amorphous In-Ga-O with In:Ga = 1:5, O atom (bonded to 3 Ga; 2.79 Å from the defect) at an O vacancy (charge 0; the missing O was bonded to 3 Ga; nearest metals Ga at 1.7 Å, Ga at 2.2 Å, Ga at 2.2 Å, Ga at 3.4 Å and Ga at 3.5 Å) / r²SCAN (remark: not checked against measurements; a learned potential made the glass; includes a lasting rearrangement of the glass; with the core hole its sign may differ) / initial-state O 1s binding-energy shift (relative to its element's mean in the defect-free film) 0.19 eV / initial-state O 1s binding-energy shift (relative to the same atom without the defect) 0.41 eV
monoclinic gallium(III) oxide, Ni dopant on a Ga site (NiGa), Ga(oct) site, q = +1, N<sub>def</sub> = 1×10²⁶ m⁻³, 300 K, relaxation-time approx., no scattering by free electrons or holes / HSE06 (partly with r²SCAN force constants) + T-matrix and Boltzmann transport (remark: the same calculation in r2SCAN missed its lab check on dopants that give free carriers; the defect's scattering is probably a little low; the change in the bonds probably reaches beyond the atoms calculated) / phonon frequency (below which 50% of the heat is carried) 2.2 THz / phonon mean free path (below which 50% of the heat is carried) 76 nm
an O vacancy near the interface of SiO2 on Si3N4 (model 2), 5.4 Å into the amorphous SiO2 from interface 1, at a site bonded to 2 Si / HSE (remark: one site in one model; its rebonding leaves an atom further out short of a bond; this method missed its lab check; includes rebonding) / mass-weighted displacement ΔQ between the charge states (+2/0) 17.4 amu^½ Å
monoclinic hafnia (space group P2<sub>1</sub>/c), Ba-Ba pair (BaHf–BaHf), charge -1, spin 1/2, about C1 symmetry, nucleus: O with 1 O at 2.01 Å and 3 Hf at 2.07 to 2.28 Å, 2.01 Å from the atom with the most spin / HSE (remark: this charge is never the stable one) / isotropic ¹⁷O hyperfine coupling a -94.2 MHz / axial ¹⁷O hyperfine coupling b (A∥ = a + 2b) -70.5 MHz / quadrupole coupling eQVzz/h of ¹⁷O -6.36 MHz / field-gradient asymmetry η 0.08 / net spin on the atom (in its Voronoi cell) 0.433 electrons / net s spin on the atom (in its PAW sphere) 0.014 electrons
clean Cu<sub>2</sub>O(111) surface, O atom (bonded to C, and to Cu of the surface; accepting an H bond from O) of intact adsorbed acetylacetone (enol), adsorbed at a surface density of 0.81 × 10¹⁴ per cm² / r²SCAN ΔSCF on r²SCAN+rVV10 geometries (remark: not checked against measurements; another termination may be more stable; the surface is metastable, as it has a lower form; includes a rearrangement of the slab; less sure, as electrons probably drifted into a level that the hole pulls down) / core-level O 1s binding-energy shift (relative to O bonded to C in gaseous Hacac) 0.29 eV / final-state (screening) part of the O 1s shift (relative to O bonded to C in gaseous Hacac) -1.83 eV
intermediate in the aqueous cleavage of the Si-C bond of Si(OH)2F-CH2SiH3 (a cluster model of SiC or SiCO) by OH⁻ with N(CH3)4⁺, 3 further explicit waters, etchant at 1 mol/L, its parts already together, associative path; at this point: adduct / ωB97M-V/SMD//B3LYP-D4 / Si-C Wiberg bond order (bond to the leaving group) 0.73 / intrinsic atomic orbital charge on the central Si 1.81 e / intrinsic atomic orbital charge on the leaving C -1.12 e
α-aluminum oxide, La-vacancy pair (LaAl–VO), charge +2, atom: O with 5 Al at 1.90 to 2.21 Å, 2.0 Å from the defect / r²SCAN ΔSCF (remark: such values missed their lab check) / core-level O 1s binding-energy shift (relative to the perfect crystal) 1.22 eV / initial-state part of the O 1s shift (relative to the perfect crystal) 1.39 eV / final-state (screening) part of the O 1s shift (relative to the perfect crystal) -0.17 eV
single He atom inserted into amorphous TiN, averaged over supercells, no ZPE correction / r²SCAN (remark: not checked against measurements; for H in metallic glasses such barriers are mostly above the measured ones; a learned potential made the glass) / activation energy of permeation (per atom, from He gas) 3.05 eV / activation energy of diffusion 2.16 eV
lone H ad-atom on W(211) / transition-state theory on PBEsol (remark: the same calculation in r2SCAN+rVV10 missed its lab check on barriers) / rate per path of hopping in the easiest direction (25 °C) 5900 s⁻¹ / rate per path of hopping in the easiest direction (100 °C) 450000 s⁻¹ / rate per path of hopping in the easiest direction (250 °C) 6.7e+07 s⁻¹ / rate per path of hopping in the easiest direction (400 °C) 1.1e+09 s⁻¹
adlayer of MeCp on Al-terminated D023-ZrAl3(110), lateral cell area: 1.47 nm² / rev-vdW-DF2 (remark: not checked against measurements) / mean formation energy per adsorbate (0.7 per nm², against CH4(g) and H2(g)) 5.29 eV / mean formation energy per adsorbate (1.4 per nm², against CH4(g) and H2(g)) 5.30 eV / mean formation energy per adsorbate (2.0 per nm², against CH4(g) and H2(g)) 5.31 eV / mean formation energy per adsorbate (2.7 per nm², against CH4(g) and H2(g)) 5.43 eV / mean formation energy per adsorbate (4.1 per nm², against CH4(g) and H2(g)) 5.77 eV / mean formation energy per adsorbate (4.8 per nm², against CH4(g) and H2(g)) 6.18 eV
product-side complex on the gas-phase ligand-exchange pathway from WHCl<sub>5</sub> + AlH<sub>3</sub> to WH<sub>2</sub>Cl<sub>4</sub> + AlH<sub>2</sub>Cl, 2S+1 = 1 / r²SCAN-D4//ωB97X-D3(BJ) (remark: not checked against measurements) / enthalpy at 298 K relative to the separated reactants -200.2 kJ/mol
aqueous Si(OH)<sub>3</sub>-OSi(OH)<sub>2</sub>F + H<sub>3</sub>PO<sub>4</sub> reaction (Si–O cleavage, SiO<sub>2</sub> cluster model), associative alternative to the lowest reaction path identified, at 1 M etchant with 3 more explicit waters / r²SCAN-D4/SMD//B3LYP-D4 (remark: this method missed its lab check) / Gibbs energy barrier at 25 °C (largest rise from the reactants or any minimum reached first) 69.2 kJ/mol
isomerization of the cyclic adsorbate cyclo[C(CH3)(NCH3)N(CH3)SiH]* to ring-opened SiHC(CH3)(NCH3)2* on Co(0001) / r²SCAN+rVV10//rev-vdW-DF2 (remark: the same calculation in rev-vdW-DF2 missed its lab check; the barrier may be far too high, as the path may not begin at the reactant's lowest pose; only an estimate, as no saddle converged) / activation barrier from the adsorbed reactant 2.82 eV
α-cristobalite SiO2(101) with 4.9 single silanols per nm², band of the bend of OH bonded to Si (mixed with the Si-O stretch of OH bonded to Si; motion of the slab's own bonds; 4 modes per cell) at the reacting site before the step La-O-H* + HfCl4 → La-O-HfCl3* + HCl (earlier: LaCp3 binds at O-H and loses Cp as CpH, then H2O replaces the grafted group's Cp with OH, releasing CpH (twice)), 1.6 nm² cell / r²SCAN+rVV10 (remark: such values missed their lab check in r2SCAN+rVV10; other bonds also changed, which the equation doesn't show) / harmonic wavenumber of the band's lowest mode 949 cm-1 / harmonic wavenumber of the band's highest mode 970 cm-1
amorphous In-Zn-O with In:Zn = 1:3, O atom (bonded to 4 Zn at 1.94 to 2.13 Å), quenched structure 5, no defects / LAK on r²SCAN geometries (remark: such values missed their lab check; a learned potential made the glass) / quadrupole coupling C_Q of ¹⁷O 1.03 MHz
the reaction SiH3OCH(CH3)2* → SiH2OCH(CH3)2* + H* on Si/Ti-terminated Ti5Si3(0001) / rev-vdW-DF2 (remark: not checked against measurements; the program warned about an electronic state) / reaction energy (each species adsorbed separately) -1.01 eV
the gas-phase insertion Pt(MeCp)(CH3)3 + SiF2 → Pt(SiF2CH3)(MeCp)(CH3)2 / ωB97M-V//ωB97X-D3(BJ) / Eckart tunneling factor at the highest transition state (100 °C) 1 / Eckart tunneling factor at the highest transition state (200 °C) 1 / Eckart tunneling factor at the highest transition state (300 °C) 1 / Eckart tunneling factor at the highest transition state (400 °C) 1
A-type lanthana, Fe dopant on a La site (FeLa), charge +3, spin 2, about C1 symmetry, nucleus: La with 7 O at 2.32 to 2.79 Å, 3.44 Å from the atom with the most spin / r²SCAN on HSE06 geometries (remark: this charge is never the stable one; a lower, rearranged state exists) / net spin on the atom (in its Voronoi cell) 0.006 electrons
O_i in a-In-Ga-O (In:Ga = 1:1), site whose q = 0 relaxed structure is a peroxide, cation distances 2.00 Å (Ga) and 2.16 Å (In) for one O, 2.22, 2.34 and 2.53 Å (all In) for the other / DD-PBE0 (remark: a learned potential made the glass; not checked against measurements, and a related check on crystals missed; a single hole may be bound too weakly; one site in one model; includes a lasting rearrangement of the glass) / effective correlation energy U -1.26 eV
an N vacancy with added H near the interface of Si3N4 on the polar faces of GaN, 1.5 Å into the amorphous Si3N4 from interface 1, the Ga face, (0001), of GaN against Si3N4 / HSE (remark: one site in one model; the passivant doesn't stay bonded at the defect; the defect moves or rebonds away from this site) / net spin moment (charge state 0) 0.00 μB / length of the H atom's shortest bond, to N (charge state 0) 1.024 Å / intrinsic atomic orbital (IAO) charge of the H atom (charge state 0) 0.30 e
Zn diffusion along the Σ5 (001) twist grain boundary in fcc Cu / RPBE (remark: the same calculation in r2SCAN missed its lab check) / energy of the substitutional Zn above the most stable state of Zn there 0.00 eV / energy of the pair of substitutional Zn and a vacancy on Cu sites above the most stable state of Zn there 0.45 eV / energy of the Zn interstitial or interstitialcy above the most stable state of Zn there 0.56 eV
zirconium diboride (space group P6/mmm), Mg in an interstitial position (Mg<sub>i</sub>) / optB86b-vdW on r²SCAN geometries (remark: not checked against measurements; may not be converged with the cell's size; it pushes an atom of B off its site) / solution energy (against bulk Mg) 9.96 eV
Al<sub>3</sub>Ru<sub>2</sub> (space group I4/mmm), vacancy-mediated Pd diffusion, substituting for Ru, as a complex with a vacant Ru site / RPBE on r²SCAN geometries (remark: the same calculation in r2SCAN missed its lab check; an upper bound) / activation energy of diffusion at a fixed vacancy concentration 2.91 eV
gaseous CrBr4, name: chromium tetrabromide / binary-encounter-Bethe (BEB) theory on G0W0 levels//ωB97X-D3(BJ) (remark: not checked against measurements) / total electron-impact ionization cross section at 100 eV 18.9 Å² / total electron-impact ionization cross section at 200 eV 14.6 Å² / total electron-impact ionization cross section at 500 eV 8.38 Å² / total electron-impact ionization cross section at 1000 eV 5.04 Å²
conversion of Ta(NH<sub>3</sub>)I* to Ta(NH<sub>2</sub>)(HI)* on N-terminated ε-TaN(10-11) / rev-vdW-DF2 (remark: this method missed its lab check; the path's real top is probably higher; only an estimate, as no saddle converged) / activation barrier from the adsorbed reactant 1.70 eV
reaction Al(CH3CH(CH2)CH3)3Cl* → Al(CH3CH(CH2)CH3)2Cl* + CH3CH(CH2)CH3* on Al/Cu-terminated η2-CuAl(001) (axes b < c < a) / rev-vdW-DF2 (remark: this method missed its lab check) / activation barrier from the adsorbed reactant 0.73 eV
InGaZnO4 (space group P2/m), Co on Ga's site, Ga and Zn ordered in rows, charge -1, spin 3/2, about Cs symmetry, nucleus: Zn with 4 O at 1.94 to 2.01 Å, 3.31 Å from the atom with the most spin, mean of 2 alike / r²SCAN on HSE06 geometries / net spin on the atom (in its Voronoi cell) 0.004 electrons
ZnS (space group F-43m), As on S's site at the intrinsic stacking fault on (111), charge -1 / HSE06 on r²SCAN geometries (remark: not checked against measurements) / segregation energy (on the site nearest the fault plane, negative if bound, from the side of the polar fault on which the guest's energy is lower) 0.021 eV / segregation energy (on the lowest site near the fault, negative if bound, from the side of the polar fault on which the guest's energy is lower) 0.000 eV
SiH2I adsorbed on Ru/Si-terminated CsCl-type RuSi(110) precovered with 3.1 PF3 per nm², 0.97 nm² cell / RPBE//rev-vdW-DF2 (remark: the same calculation in rev-vdW-DF2 missed its lab check on clean surfaces) / formation energy (against SiH4(g), HI(g) and H2(g)) -0.84 eV / change in adsorption energy from the clean surface (positive if weaker) 0.58 eV
initially bare Al(100), after adsorbing 0.8 Br per nm², reaction Br(g) → Br(surface), 1.27 nm² cell / r²SCAN+rVV10 (remark: this method missed its lab check) / mean reaction energy (from zero up to this coverage) -3.04 eV
V_O near the Al<sub>2</sub>O<sub>3</sub>/Ge(001) interface, 0.6 Å into amorphous Al<sub>2</sub>O<sub>3</sub> from interface 2, the lower Ge(001) face against Al<sub>2</sub>O<sub>3</sub>, site bonded to 1 Al + 2 Ge / TASK (remark: one site in one model; one charge is only metastable; the same calculation in HSE06 missed its lab check) / transition level above valence band of Ge (0/-1) 1.56 eV
clean InSb (110), reaction Zn(C2H5)2(g) → ZnC2H5* + C2H5* (dissociative adsorption; ZnC2H5 goes to the Sb atom and C2H5 to the In atom) at two bonded surface atoms (bare In and bare Sb), lateral cell area of 1.80 nm² / HSE06-D3(BJ)//r²SCAN+rVV10 (remark: r2SCAN+rVV10 missed its lab check on barriers) / activation barrier (from the adsorbed state) 0.52 eV / transition-state energy (relative to the separated reactants) -0.57 eV / reverse barrier 0.72 eV / overall barrier (largest rise from any state to a later one) 0.52 eV